Computed values

gas-phase reaction MnBr → Mn + Br; PBE0-D3(BJ); BDE_298 311.5 kJ mol⁻¹; reaction entropy change at 298 K, 1 bar 84 J/(mol K)
cyclo[C(CHC)CHCHCHCH] adsorbed on Al-terminated RuAl(100); rev-vdW-DF2; shortest interfacial C–Al bond, adsorbate C to surface Al 1.94 Å; shortest interfacial C–Ru bond, adsorbate C to surface Ru 2.21 Å; longest intra-adsorbate C-C bond length 1.47 Å
a-InGaZnO4:H_i, 168-atom sample no. 5, Fermi level at the conduction band minimum, against ½H2; HSE06 (remark: a learned potential made the glass; not checked against measurements; includes a lasting rearrangement of the glass); E_form at the most stable site (OH beside 2 trapped e⁻, q = -1) -0.48 eV
N on O's site in amorphous In-Ga-Zn oxide (In:Ga:Zn = 10:1:1), at an O site originally bonded to In at 2.11 Å, In at 2.18 Å, In at 2.20 Å, In at 2.44 Å; HISS (remark: a learned potential made the glass; not checked against measurements, and a related check on crystals missed; a single hole may be bound too weakly; one site in one model); donor ionization energy (+/0) 0.37 eV; transition level ε(0/−) measured down from the CBM 0.62 eV; transition level ε(+/0) measured from the VBM 2.47 eV; acceptor ionization energy (0/−) 2.22 eV
B19 AuCd; PBEsol (remark: not checked against measurements); specific Sharvin conductance, (111) plane 0.826 ×10¹⁵ S/m²; direction-averaged specific Sharvin conductance 0.832 ×10¹⁵ S/m²
one Cd atom on free-standing graphene with a trivacancy; HSE06+rVV10 on r2SCAN+rVV10 geometries (remark: the same calculation in r2SCAN+rVV10 missed its lab check); depth of the deepest binding site below the free-atom energy (positive if bound) 1.27 eV; energy at the top of the pass-through barrier, relative to the atom far from the sheet -0.91 eV; lowest-energy-site energy with respect to an adatom on the pristine monolayer -1.10 eV; energy at the top of the pass-through path measured from the adatom state on the pristine monolayer -0.73 eV
gaseous SbO2F⁺, doublet, cation of: fluorodioxoantimony; ωB97X-D3(BJ); Sb Hirshfeld charge 1.27 e; lowest Hirshfeld partial charge on any O atom -0.19 e; most positive Hirshfeld charge on a single O atom 0.02 e; F Hirshfeld charge -0.10 e; Hirshfeld atomic spin population of antimony 0.04; lowest Hirshfeld spin population (Nα − Nβ) on one O atom -0.03
aqueous cleavage of the Si-H bond of Si(OSiH3)(SiH3)(OH)-H (a cluster model of silicon with oxygen) by F⁻, 3 further explicit waters, etchant at 1 mol/L, associative path; r2SCAN-D4/SMD//B3LYP-D4 (remark: this method missed its lab check); maximum Gibbs energy rise from the reactants or any minimum to a later transition state at 25 °C 47.6 kJ mol⁻¹; log10 of the reaction rate per bond in 1/s from the Eyring equation at 25 °C with 1 M etchant 4.5